O_C substitutional defect at a 90° Shockley partial with C core in cubic silicon carbide (F-43m) (Burgers vector 1/6⟨112⟩, line along ⟨110⟩, glide plane (111), core structure: glide set, with the double-period reconstruction, one defect per 12.3 Å of line) was studied in r2SCAN meta-GGA (remark: not checked against measurements), where its (+2/+1) transition level above the bulk valence band maximum for the defect in bulk material equals 1.43 eV and its (+1/0) transition level above the bulk valence band maximum for the defect in bulk material equals 1.69 eV. Within HSE06 on r2SCAN geometries, N interstitial at a threading edge dislocation in hexagonal aluminum nitride (P63mc) (Burgers vector 1/3⟨11-20⟩, line along [0001], glide plane (1-100), core structure: 4 ring, one defect per 10.0 Å of line) (remark: not checked against measurements) is found to have a (+2/+1) transition level above the bulk valence band maximum for the defect in bulk material of 0.40 eV, a (+1/0) transition level above the bulk valence band maximum for the defect in bulk material of 2.19 eV, a (0/-1) transition level above the bulk valence band maximum for the defect in bulk material of 2.71 eV and a (-1/-3) transition level above the bulk valence band maximum for the defect in bulk material of 4.99 eV.